crystal  space group  method  remark  heat of formation [eV/atom]
HfMg2Y3  P4/mmm, No. 123  MACE-MPA-0 (machine-learned potential)  -  0.00
yttrium niobate  Cmcm, No. 63  MACE-MPA-0 (machine-learned potential)  -  -3.15
ClCsK2O  P4/mbm, No. 127  LDA  doubtful: it includes the strain energy of another functional's geometry  -1.58
MgHf3N  Pm-3m  r²SCAN+SOC  -  -0.70
BHfPt3  Pm-3m, No. 221  PBEsol  -  -0.43
BeCd3STe3  Cm, No. 8  r²SCAN+D3(BJ)-ATM  doubtful: it includes the strain energy of another functional's geometry  -0.59
PdPtSi2Ti2  Pmn21, No. 31  LAK  doubtful: it includes the strain energy of another functional's geometry  -0.89
N2OTaY  Pmc21, No. 26  r2SCAN  -  -2.20
Cu2O5Sr3  Immm, No. 71  MACE-MPA-0 (machine-learned potential)  -  -2.08
BCo2LaSn2  P4/mmm, No. 123  OFR2  doubtful: it includes the strain energy of another functional's geometry  -0.34
Sr2Fe2OS2H2  I4/mmm  r²SCAN+rVV10  -  -1.24
NbAs2  P6422  PET-OMat-S (machine-learned potential)  -  -0.26
BaCu2  Fd-3m, No. 227  LDA  -  0.14
Zr3TaSi4  Pm  r2SCAN  -  -0.84
Ag2Rh  I4/mmm, No. 139  PET-OMat-S (machine-learned potential)  -  0.21
Au2ScTi  Pmma, No. 51  rMS-RPBEl  doubtful: it includes the strain energy of another functional's geometry  -0.67
lithium thioindate  P3m1, No. 156  rSCAN  doubtful: it includes the strain energy of another functional's geometry  -1.09
AlEuGe2In  P3m1, No. 156  PET-OMat-S (machine-learned potential)  -  -0.35
CSc2TiZn  P4/mmm, No. 123  MACE-MPA-0 (machine-learned potential)  -  -0.44
Si3Sn  Pmmn, No. 59  LDA  -  0.09
AsCs2K2Mg4Sb3  I4mm, No. 107  PBEsol  -  -0.61
Br4ClIZr2  Pm, No. 6  OFR2  doubtful: it includes the strain energy of another functional's geometry  -1.65
CsI3Zn  Cmc21, No. 36  HSE06  -  -1.24
PdTiZr  Cmcm, No. 63  r2SCAN  -  -0.45